Cu2GaAlO4(11-20) surface (P-3m1, #164), 5.9-Å-thick slab; DFT-PBE; ionization potential 4.86 eV